Calculated properties

r2SCAN+rVV10 gives Ba4PbSe5 (I4) a DOS-weighted average of E − E_VBM over occupied Se 4p states of -0.93 eV.
DFT-r2SCAN predicts that Ca₆In₂O (Fm3̄m, #225) has a Ca 3d PDOS at E_F (states/eV/Ca atom) of 0.36, an In 5s PDOS at E_F (states/eV/In atom) of 0.010, an In 5p PDOS at E_F (states/eV/In atom) of 1.00 and an O 2p PDOS at E_F (states/eV/O atom) of 0.006.
r2SCAN+U+rVV10 gives PbMn₂I₈ (C2/m, #12) a Bader volume averaged over Pb sites of 26.6 Å³, a Bader volume averaged over Mn sites of 16.9 Å³ and a Bader volume averaged over I sites of 51.3 Å³.
DFT-r2SCAN predicts that SrCaMg2In2 (P-3m1) has an ε″ (interband, 0.5 eV) of 37, an ε″ (interband, 0.75 eV) of 43, an ε″ (interband, 1 eV) of 25, an ε″ (interband, 1.25 eV) of 24, an ε″ (interband, 1.5 eV) of 21 and an ε″ (interband, 2 eV) of 17.
r2SCAN+U+rVV10 predicts that CsMgVCl₆ (C2, #5) has an energy above the ground-state hull of 35 meV/atom and a ρ of 2.59 g/cm^3.
r2SCAN+rVV10 predicts that Rb7O2I3 (Cmmm) has an EFG V_zz (O) of -1.01 ×10²¹ V/m², a η_Q(O) of 0.18, a magnitude of the O quadrupole coupling constant of 0.628 MHz and a highest-frequency O NQR line of 0.187 MHz.
DFT-r2SCAN gives Ba₂PdTaO₆ (Fm3̄m, #225) an intensity reflection coefficient at 450 nm of 18 %, an intensity reflection coefficient at 550 nm of 16 %, an intensity reflection coefficient at 633 nm of 11 % and an intensity reflection coefficient at 650 nm of 11 %.
DFT-r2SCAN gives BaAu₂SnSi (P4/nmm, #129) a ρλ along the worst axis of 21.9 ×10⁻¹⁶ Ω m².